{"compound": "UCoAl", "space_group": "P6̄2m", "system": "biaxially strained by +2.25% in the (0001) plane", "method": "DFT (PBEsol)", "volume per atom [A^3/atom]": 16.3}